Crystal  Space group  Method  Remark  Energy of mixing from LaRh2NiB and LaRh2PdB in the P4/mmm structure [meV/atom]
tetragonal La2Rh4NiPdB2  I4/mmm  LAK  doubtful: it includes the strain energy of another functional's geometry  -0.146